Formula; Space group; Functional; Result
Sr4Pt9Al13; #187; r2SCAN; "elastic constant (C11) 171 GPa; elastic constant (C12) 84.5 GPa; elastic constant (C13) 88.3 GPa; elastic constant (C33) 158 GPa; elastic constant (C44) 45.2 GPa"
Cr2PaNpO8; C2; r²SCAN+U; "sizes of spin moments (with spin-orbit coupling, Np) 2.42 μB; net spin moment (with spin-orbit coupling) 7.86 μB per formula unit"